DFT results

We ran DFT-PBEsol on the (11-20) surface of Cr2TaNbC4 (space group R-3m) (4.6 Å film) and found that its density of states within about 0.2 eV of the Fermi level is 0.675 states/eV per atom, its spin polarisation near the Fermi level is 11.90 % and its largest spin moment on one atom is 0.720 μB.
We ran r2SCAN+SOC on SnZn2Sc2 (100) (space group P4/mbm) (10.2 Å film) and found that its density of states within about 0.2 eV of the Fermi level is 0.642 states/eV per atom.
We ran DFT-HSE06 on ZnRhRuTi (110) (space group F-43m) (8.5 Å film) and found that its density of states within about 0.2 eV of the Fermi level is 0.381 states/eV per atom.
When PtRu3GeSi3 (110) (space group P4mm) (10.6 Å film) is calculated with DFT-PBEsol (remark: doubtful), the density of states within about 0.2 eV of the Fermi level is 0.327 states/eV per atom.
When Al2Ag2Sr (100) (space group I4/mmm) (4.3 Å film) is calculated with SCAN+rVV10 (remark: doubtful), the density of states within about 0.2 eV of the Fermi level is 0.705 states/eV per atom.
When PtSi2 (space group Pnnm) is calculated with DFT-r2SCAN, the density of states within about 0.2 eV of the Fermi level is 0.313 states/eV per atom.
We ran r2SCAN+SOC on In4Sr3Ge2 (space group C2/m) and found that its density of states within about 0.2 eV of the Fermi level is 0.203 states/eV per atom.
When γ′-AlPt3 is calculated with DFT (LDA), the density of states within about 0.2 eV of the Fermi level is 0.672 states/eV per atom and the mean Fermi velocity is 3.851 10⁵ m/s.